## low quartz (silicon(IV) oxide), N(O)-P(Si), charge +1, C1 symmetry, atom: the defect's P, with 3 O and 1 N as neighbours
DFT-r2SCAN results
Einstein frequency along the stiffest axis (all other atoms fixed): 754 cm-1
ν̃_E (intermediate-stiffness axis, all other atoms fixed): 730 cm-1
Einstein-oscillator wavenumber ν̃_E for one atom vibrating along its axis of smallest force constant in an otherwise rigid lattice: 688 cm-1